substitutional hafnium on an tungsten site in a-W64B20N16, average over sites / r²SCAN (remark: not checked against measurements; a learned potential made the glass; some hops differ from the host atom's; sites were chosen for an easy hop of the host's atom) / binding energy to a neighboring W vacancy (positive = attractive) 0.93 eV